Calculated properties

r²SCAN predicts that LiHg2O2 [C2/m] has a net moment of 0.00 μB per atom.
r²SCAN+U+rVV10 gives WF3 [R-3c] a net moment of 0.00 μB per atom.
r²SCAN predicts that trigonal Mo<sub>2</sub>ZrO<sub>8</sub> [P-3m1] has a net moment of 0.00 μB per atom.
HSE predicts that triclinic Lu<sub>2</sub>PbF<sub>8</sub> [P-1] has a net moment of 0.00 μB per atom.
r²SCAN predicts that RhPtZn2 [Fm-3m] has a net moment of 0.00 μB per atom.
r²SCAN gives tetragonal Ta<sub>2</sub>Si [P4/nmm] a net moment of 0.00 μB per atom.
r²SCAN predicts that rhombohedral TcMnO<sub>3</sub> [R3c] has a net moment of 0.00 μB per atom.
r²SCAN+rVV10 gives tetragonal GaCuI<sub>2</sub>Br<sub>2</sub> [P-4] a net moment of 0.00 μB per atom.
r²SCAN+rVV10 predicts that tetragonal PdPbF<sub>4</sub> [I4/mcm] has a net moment of 0.00 μB per atom.
r²SCAN+U predicts that CoTiAs2O6 [P-31c] has a net moment of 0.00 μB per atom.
optB86b-vdW predicts that rhombohedral Y<sub>2</sub>La<sub>2</sub>GeH<sub>2</sub>TeS<sub>2</sub> [R3m] has a net moment of 0.00 μB per atom.
r²SCAN predicts that monoclinic Cd<sub>5</sub>Cs<sub>2</sub>S<sub>6</sub> [Pm] has a net moment of 0.00 μB per atom.
r²SCAN+U+rVV10 predicts that CoMoI5 [Ama2] has a net moment of 0.00 μB per atom.
r²SCAN gives double perovskite MoNiBa<sub>2</sub>O<sub>6</sub> a net moment of 0.00 μB per atom.
r²SCAN+rVV10 predicts that rhombohedral TcLi<sub>2</sub>Br<sub>6</sub> [R-3] has a net moment of 0.00 μB per atom.
HSE predicts that rhombohedral CaMgC<sub>2</sub>O<sub>6</sub> [R32] has a net moment of 0.00 μB per atom.
GGA-PBE predicts that orthorhombic FeY<sub>3</sub>O<sub>6</sub> [Cmc2<sub>1</sub>] has a net moment of 0.00 μB per atom.
r²SCANh gives trigonal MgSr<sub>2</sub>H<sub>6</sub> [P-3m1] a net moment of 0.00 μB per atom.
r²SCAN+D4 predicts that monoclinic OH<sub>2</sub>I<sub>3</sub>Cl [P2<sub>1</sub>] has a net moment of 0.00 μB per atom.
r²SCAN+U predicts that MnPdF4 [Pmmm] has a net moment of 0.00 μB per atom.
r²SCAN predicts that monoclinic ScLi<sub>3</sub>Br<sub>4</sub>Cl<sub>2</sub> [C2] has a net moment of 0.00 μB per atom.
r²SCAN+rVV10 predicts that trigonal TbK<sub>3</sub>As<sub>2</sub> [P-3m1] (remark: 4f moments left out) has a net moment of 0.00 μB per atom.
r²SCAN+U gives tetragonal CoCdTl<sub>2</sub>F<sub>6</sub> [P4/mmm] a net moment of 0.00 μB per atom.
r²SCAN predicts that LSO (Lu<sub>2</sub>SiO<sub>5</sub>) has a net moment of 0.00 μB per atom.